Calculated properties

With MS2, we obtain for L10 NiFe in No. 123 (remark: doubtful: it includes the strain energy of another functional's geometry) a formation energy from the elements of -0.06 eV per atom. With r²SCAN, we obtain for CsCaIBr2 in No. 123 a formation energy from the elements of -2.23 eV per atom. Calculations on Ca2FeNbO6 in No. 123 with PBEsol yield a formation energy from the elements of -2.58 eV per atom. Calculations on MgCd2SeTe2 in No. 8 with RPBE yield a formation energy from the elements of -0.69 eV per atom. With PBE, we obtain for CaTe3 in No. 123 (remark: doubtful: it includes the strain energy of another functional's geometry) a formation energy from the elements of -0.75 eV per atom. Calculations on Ti3Hf3Al2C4 in P-3m1 with PBEsol yield a formation energy from the elements of -0.80 eV per atom. With LDA, we obtain for YAl2Si2 in No. 164 a formation energy from the elements of -0.43 eV per atom. Calculations on WReSe2Te2 in No. 156 with rev-vdW-DF2 yield a formation energy from the elements of -0.08 eV per atom. With SCAN, we obtain for Ga2AlBN4 in Pm (remark: doubtful: it includes the strain energy of another functional's geometry) a formation energy from the elements of -0.81 eV per atom. Calculations on BaPbSn2O6 in No. 6 with MACE-MPA-0 (machine-learned potential) yield a formation energy from the elements of -1.92 eV per atom. With PBEsol, we obtain for LiSbS2 in No. 15 a formation energy from the elements of -0.73 eV per atom. With PET-OMat-S (machine-learned potential), we obtain for GaC6 in No. 191 (remark: doubtful: it relaxed to a cell whose proportions differ from the given one's by over 8%) a formation energy from the elements of 0.15 eV per atom. With LDA, we obtain for Re3V3Pt2 in No. 187 a formation energy from the elements of -0.24 eV per atom. Calculations on CuAl2-type Cr2B with r²SCAN yield a formation energy from the elements of -0.19 eV per atom. With PBE+U, we obtain for Na6NiO4 in Cmc21 a formation energy from the elements of -1.40 eV per atom. Calculations on Y2Sc2InN5 in No. 160 with r²SCAN yield a formation energy from the elements of -1.64 eV per atom. Calculations on CrWCN in R3m with AM05 (remark: doubtful: it includes the strain energy of another functional's geometry) yield a formation energy from the elements of -0.21 eV per atom. With MACE-MPA-0+D3(BJ) (machine-learned potential), we obtain for α-quartz GeO2 in P3121 a formation energy from the elements of -1.83 eV per atom. As measured, GeO2 (P3121) has a formation enthalpy of -131.7 kcal/mol (quartz type). Calculations on CuInHf2O6 in No. 123 with PBE yield a formation energy from the elements of -2.02 eV per atom. With SCAN, we obtain for Ca2SbI in No. 156 a formation energy from the elements of -1.43 eV per atom. With PBEsol, we obtain for Sr2MgPb2O7 in No. 113 a formation energy from the elements of -1.83 eV per atom. Calculations on RhNiAl2 in No. 123 with RPBE yield a formation energy from the elements of -0.82 eV per atom. Calculations on Ta3W2C3Si2 in No. 160 with PBE (remark: doubtful: it includes the strain energy of another functional's geometry) yield a formation energy from the elements of -0.25 eV per atom. Calculations on PtPdSi in F-43m with PBE yield a formation energy from the elements of -0.68 eV per atom.